formula & space group & method & C44 [GPa] & polycrystalline Poisson's ratio ν (Hill average) & v$_L$ (polycrystal) [km s⁻¹] & polycrystalline transverse sound velocity [km s⁻¹] & θ$_D$ from elastic constants [K] \\
\hline
Zr$_4$TiGa & P4/mmm & PET-OMat-S (machine-learned potential) & 44.86 & 0.371 & 4.437 & 2.007 & 244.6 \\